| compound | symmetry | system | method | remark | result | measured |
|---|---|---|---|---|---|---|
| isolated neutral Cl–Se diatomic system | - | lowest electronic state found, unrestricted calculation | scalar-relativistic r²SCAN | - | net number of unpaired spins (1.8 Å apart) 1; net number of unpaired spins (2 Å apart) 1 | - |
| a single Ru adatom on Cu(111) under 3% of biaxial compression | - | - | RPBE | the same calculation in r2SCAN+rVV10 missed its lab check on metal adatoms | adsorption energy from the free atom (negative if bound) -2.701 eV | - |
| the gas-phase dissociative electron attachment e⁻ + NEt3 → CH3CH2N(CH2CH2)CH2CH3 + H⁻ | - | parent molecule: triethylamine | PBE0-D3(BJ)//ωB97X-D3(BJ) | not checked against measurements | thermochemical threshold energy at 0 K 3.53 eV | - |
| a-SiO2 surface at a coverage of 4.1 OH/nm² | - | band of the O-H stretch of weakly hydrogen-bonded OH bonded to Si (the higher in wavenumber of 2 such; one mode per cell) at the reacting site before the step O-H* + O-MoCl4* → (O)2MoCl3* + HCl (earlier: MoCl5 binds at O-H and loses Cl as HCl), computational cell 1.5 nm² in area | DFT (PBEsol) | not checked against measurements; one small patch, and a learned potential made the glass | infrared intensity (per cell, field normal to the surface) 100 km/mol | - |
| tetragonal CsCu4S3 | P4/mmm | - | r2SCAN meta-GGA | - | lattice constant a 3.943 Å; lattice constant c 9.705 Å | a = 3.975, c = 9.689 Å |
| gas-phase dissociative ionization e⁻ + In(allyl)Me → In(allyl) + CH3⁺ + 2 e⁻ | - | - | CCSD(T)//ωB97X-D3(BJ) | not checked against measurements; a structure keeps a stray imaginary mode | thermochemical threshold energy at 0 K 10.60 eV | - |
| gas-phase EI fragmentation SiHClI + e⁻ → [SiHCl]⁺ + I + 2e⁻ | - | - | r²SCAN-D4//ωB97X-D3(BJ) | not checked against measurements | thermochemical threshold energy at 0 K 11.14 eV | - |
| cubic scandium(III) oxide | - | Mg_Sc, 24d Wyckoff site with 6 oxygen neighbors, average site–O distance 2.12 Å | HSE06 hybrid DFT | a charge may not be stable; the host's gap may be too narrow; not checked against measurements | transition level above valence band (+3/+1) 0.11 eV; transition level below conduction band (+3/+1) 5.61 eV | - |
| amorphous In-Ga-Sn-Zn oxide (In:Ga:Sn:Zn = 2:1:1:2) | - | - | r2SCAN meta-GGA | a learned potential made the glass; not checked against measurements | share of linked metal-oxygen polyhedra that share a corner 75 %; share of linked metal-oxygen polyhedra that share an edge 24 %; share of linked metal-oxygen polyhedra that share a face 1 % | - |
| amorphous ternary oxide containing indium and zinc in a mole ratio of 1 to 1 | - | In atom (with a share of the trapped electrons; neighbours O at 2.21, 2.27, 2.36 and 2.41 Å; nearest metal Zn at 2.82 Å; 1.48 Å from the defect) at an O vacancy (charge 0; the missing O was bonded to 1 In and 3 Zn; nearest metals In at 1.5 Å, Zn at 1.7 Å, Zn at 2.4 Å, Zn at 2.4 Å and In at 3.4 Å) | r2SCAN meta-GGA | not checked against measurements; a learned potential made the glass; with the core hole its sign may differ | initial-state In 1s binding-energy shift (relative to its element's mean in the defect-free film) 0.51 eV; initial-state In 1s binding-energy shift (relative to the same atom without the defect) 0.45 eV | - |
| rock-salt titanium(IV) carbide | Fm-3m | H hopping between interstitial positions, path: the lowest for long-range travel | DFT (PBEsol) | a doubtful electronic state; not checked against measurements | migration barrier at a hydrostatic volume change of -1.5% 0.334 eV; migration barrier at a hydrostatic volume change of +1.5% 0.384 eV; migration barrier at -2% biaxial strain in the (001) plane 0.307 eV; migration barrier at +2% biaxial strain in the (001) plane 0.411 eV; migration barrier at -1% strain under uniaxial stress along [100] 0.348 eV; migration barrier at +1% strain under uniaxial stress along [100] 0.370 eV | - |
| amorphous Al2O3 with 7.2 F per nm² | - | reaction Al* + 3 F* + 3 Si(CH3)3(OCH3)(g) → Al vacancy + Al(OCH3)3(g) + 3 SiF(CH3)3(g) at a top Al atom (originally bonded to 2 O and 2 F), 1.11 nm² cell | RPBE//r²SCAN+rVV10 | r2SCAN+rVV10 missed its lab check on which materials etch; one patch of a glass that a learned potential made; the surface is metastable, as it has a lower form | overall reaction energy per atom removed 1.57 eV | - |
| amorphous indium gallium zinc oxide with an atomic ratio of In:Ga:Zn = 1:1:2 | - | In atom (neighbours O at 2.02, 2.06 and 2.06 Å; H at 1.79 Å; nearest metal Ga at 3.16 Å; 1.79 Å from the defect) at an O vacancy holding two H (charge 0; as two H on metals; the missing O was bonded to 1 In, 1 Ga and 2 Zn; nearest metals In at 1.9 Å, Zn at 2.4 Å, Zn at 2.4 Å, Ga at 2.7 Å and Zn at 3.4 Å) | r2SCAN meta-GGA | not checked against measurements; a learned potential made the glass; includes a lasting rearrangement of the glass; with the core hole its sign may differ | initial-state In 1s binding-energy shift (relative to its element's mean in the defect-free film) 0.75 eV; initial-state In 1s binding-energy shift (relative to the same atom without the defect) 0.28 eV | - |
| dissociative electron capture by gaseous OsOCl to give OsCl⁻ and atomic oxygen | - | - | ωB97M-V//ωB97X-D3(BJ) | not checked against measurements | thermochemical threshold energy at 0 K 4.12 eV | - |
| amorphous InGaZnO4 with 6.9×10¹⁴ OH/cm² | - | reaction [C4H9S]* + Ru(EtCp)2 → EtCp* + [C4H9S]Ru(EtCp) (Ru(EtCp)2 = bis(ethylcyclopentadienyl)ruthenium) at a full inhibitor layer of butanethiol (bound by BuSH + OH* → C4H9S* + H2O; 5.2 per nm²), less one molecule per cell,, 1.16 nm² of surface per supercell | r²SCAN+rVV10 | not checked against measurements; a lower path may exist; from a constrained structure, not a true saddle; one patch of a glass that a learned potential made; the slab has a lower form | transition-state energy (relative to the separated reactants) 3.85 eV; activation barrier (from the adsorbed state) 4.55 eV | - |
| gaseous GaCl⁺ | - | doublet, cation of: gallium monochloride | ωB97X-D3(BJ) | - | zero-point energy 0.027 eV; harmonic wavenumber 438 cm-1 | - |
| graphite cut parallel to the (0001) plane | - | one impact of a neutral 5 eV Ar atom, 60° off normal, 0 K slab, initial line of flight 1.80 and 0.95 Å from two C atoms of the top layer, depth z positive into the slab from the outermost host atom | r²SCAN molecular dynamics | the total energy wasn't well conserved; one trajectory, not a mean | gain in potential energy (at 207.9 fs) 0.15 eV | - |
| amorphous HfO2 with 6.7×10¹⁴ OH/cm² | - | reaction AsH3 → AsH2* + H*, 1.19 nm² of surface per supercell | rev-vdW-DF2//r²SCAN+rVV10 | r2SCAN+rVV10 missed its lab check on barriers; one patch of a glass that a learned potential made | activation barrier (from the adsorbed state) 1.94 eV; transition-state energy (relative to the separated reactants) 1.51 eV | - |
| Ni(NO)(ads) on Ni(111) | - | - | rev-vdW-DF2 | a ligand is bound by another atom than usual | shortest bond from adsorbate Ni to surface Ni 2.32 Å; shortest bond from adsorbate N to surface Ni 1.84 Å; Ni-O bond length within the adsorbate 1.91 Å; N-O bond length within the adsorbate 1.29 Å | - |
| Y in place of Hf paired with a vacancy of O at the 180° domain wall on (010) in polar orthorhombic (Pca21) HfO2 | - | with the tetragonal pattern kept and the polar layers in register, charge +1, defect at (0, 0, 0) and (-0.25, -0.25, 0.25) of the non-polar parent's cell, 3-fold O site, one defect per 53 Å² of wall | r²SCAN on r²SCAN+rVV10 geometries | not checked against measurements; the wall slides freely from some places; uncorrected for its images' field, which can attract the wall | binding energy to the wall (positive if they attract) 1.118 eV | - |
| dissociative electron capture by gaseous AsF3 to give AsF2 + F⁻ | - | - | B2GP-PLYP-D3(BJ)//ωB97X-D3(BJ) | not checked against measurements | thermochemical threshold energy at 0 K 1.57 eV | - |
| the reaction Al(CH3CH(CH2)CH3)Cl* → Al(CH3CH(CH2)CH3)* + Cl* on Al/Sc-terminated Al3Sc(111) | - | - | optB88-vdW//rev-vdW-DF2 | this method puts whole depositions too far uphill | reaction energy (each species adsorbed separately) 0.06 eV | - |
| Ta impurity replacing Hf at the 180° DW on (010) in the polar o-phase (Pca2_1) of Hf0.5Zr0.5O2 | - | wall preserving the tetragonal pattern and polar-layer registry, alternating cation layers stacked along c, defect of charge +1 at (0, 0, 0) in the nonpolar parent cell, one per 53 Å² of wall, oxygen shifting only within its metal tetrahedron as the wall advances | HSE06 on r²SCAN+rVV10 geometries | not checked against measurements | barrier for the same area of wall without the defect 0.145 eV | - |
| amorphous Si2N2O slab bearing NH2 (1.7 nm⁻²), OH (3.4 nm⁻²) and NH (3.4 nm⁻²) | - | MoO2Cl2 adsorbed on a full inhibitor layer of (dimethylamino)trimethylsilane (bound by SiMe3(NMe2) + H* → SiC3H9* + C2H7N; 2.5 per nm²), less one molecule per cell,, 1.18 nm² of surface per supercell | transition-state theory on HSE06-D3(BJ)//r²SCAN+rVV10 | not checked against measurements; one patch of a glass that a learned potential made; the slab has a lower form; with estimated vibrations | Arrhenius activation energy of molecular desorption (400 °C) 1.23 eV; log10 of the rate constant of molecular desorption in s⁻¹ (250 °C) 7.0; log10 of the rate constant of molecular desorption in s⁻¹ (400 °C) 9.6; log10 of the rate constant of molecular desorption in s⁻¹ (550 °C) 11.3 | - |
| isolated neutral H–W diatomic system | - | head-on impact, CM-frame energies, lowest electronic state obtained | scalar-relativistic PBE0 | not checked against measurements; lacks spin-orbit coupling, which matters here | distance of closest approach (at 1 eV) 1.199 Å; distance of closest approach (at 3 eV) 1.122 Å; distance of closest approach (at 10 eV) 0.964 Å; distance of closest approach (at 30 eV) 0.766 Å; distance of closest approach (at 100 eV) 0.545 Å | - |
| an isolated pair of neutral Cu and La atoms | - | lowest electronic state found, spin-unrestricted | scalar-relativistic r²SCAN | - | net number of unpaired spins (1 Å apart) 2; net number of unpaired spins (1.1 Å apart) 2; net number of unpaired spins (1.2 Å apart) 2; net number of unpaired spins (1.3 Å apart) 2; net number of unpaired spins (1.4 Å apart) 2; net number of unpaired spins (1.5 Å apart) 2 | - |
| reaction W((CH3)3CN)2* → W(CH3C(CH2)(CH3)N)((CH3)3CN)* + H* on Si-terminated tetragonal WSi2(112) | - | - | r²SCAN+rVV10//rev-vdW-DF2 | this method puts whole depositions too far uphill | reaction energy (each species adsorbed separately) -0.84 eV | - |
| WAl5 | P6322 | - | optB88-vdW//rev-vdW-DF2 | - | energy of formation -0.16 eV/atom | - |
| ZnEt2 adsorbed on bare β-Mo2N(001) | - | non-dissociative adsorption, θ = 0.69 nm⁻² | r²SCAN+rVV10 | the surface is metastable, as it has a lower form; at best metastable, as a reacted form is lower in r2SCAN+rVV10 | net Bader charge on the adsorbate -0.39 e; work function change on adsorption -0.15 eV | - |
| gas-phase reaction AlEt3(NH3) → AlEt3 + NH3 | - | - | ωB97M-V//PBE0-D3(BJ) | this method missed its lab check | bond dissociation enthalpy at 298 K 98.4 kJ/mol; Gibbs energy of reaction at 298 K and 1 bar 56 kJ/mol; Gibbs energy of reaction at 500 K and 1 bar 27 kJ/mol; Gibbs energy of reaction at 700 K and 1 bar -1 kJ/mol | - |
| a-HfO2/a-Al2O3 stack | - | O atom (bonded to 2 Hf at 1.93 to 1.94 Å with an angle of 154°; 5.7 Å from the defect's centre; 4.7 Å into the amorphous HfO2 from the interface) at an O vacancy (charge -1; spin moment 1 μB; 1.7 Å into the amorphous HfO2 from the interface) in a stack | r²SCAN ΔSCF on HSE06 geometries | atoms' shifts narrowly missed their lab check; one small model of the interface; the mean of any spin-split line; includes a wider rearrangement of the stack | core-level O 1s binding-energy shift (relative to the same atom without the defect) 0.14 eV | - |
| cubic iridium (Ir) | Fm-3m | randomly located boron interstitial defects (B_i), c = 2.9/100 per lattice site | DFT (PBEsol) | - | root-mean-square displacement of the atoms from their lattice sites 0.06 Å; largest principal strain against the perfect crystal at equal volume (in any cell, uncertain by up to 2 points) 0.1 %; mean number of Ir neighbors of an interstitial 6 | - |